Calculated properties

rev-vdW-DF2 on r2SCAN+rVV10 geometries gives the reaction Si-O + NH3 → Si-NH2 + H-O of one molecule with one Si-O bond in borophosphosilicate glass (BPSG) with 3 B and 2 P atoms per 14 Si atoms (Si28B6P4O75 cell) (one bond chosen as representative, 1.61 Å long, coordination 4 O at the attacked Si and 2 Si at the leaving O, angle at that O 139°) (remark: the same calculation in r2SCAN+rVV10 missed its lab check on reaction energies; the glass is a bond-switching model; other bonds change too) an overall reaction energy from the free gas molecule and guest-free glass to the product (negative if downhill) of 0.62 eV.
r2SCAN-D4//ωB97X-D3(BJ) gives the gas-phase silylation TiCpCl3 + SiH4 → Ti(SiH3)CpCl2 + HCl (remark: not checked against measurements) an enthalpy barrier at 298 K with respect to the free reactants on the singlet potential energy surface of 182.0 kJ mol⁻¹.
r2SCAN-D4//ωB97X-D3(BJ) gives the ionizing collision of an electron with a free SiF molecule yielding Si + F⁺ + 2e (remark: not checked against measurements) a thermodynamic threshold (T = 0 K) of 23.56 eV.
r2SCAN with HSE06 band edges predicts that interstitial N in ferroelectric LiNbO3 [R3c] (in the growth that favours it most, with chemical potentials relative to the elements of -1.03 eV for N) (remark: a lower state may be missing; not checked against measurements) has a charge-state -3 formation energy (EF at the VB maximum) of 16.52 eV.